| crystal | system | method | remark | solution energy (taking up monoclinic ZrO2 and giving off monoclinic HfO2) [eV per Zr] |
|---|---|---|---|---|
| a free-standing (001) film of 6 cation layers cut from polar orthorhombic (Pca21) HfO2 | polar axis c, 1×2 cell, with 2 × (OH⁻ added on the positive face and H⁺ added on the negative face), doped with 1 Zr for Hf per 52 Å² cell, dopants in the middle layers | r²SCAN on r²SCAN+rVV10 geometries | not checked against measurements | -0.018 |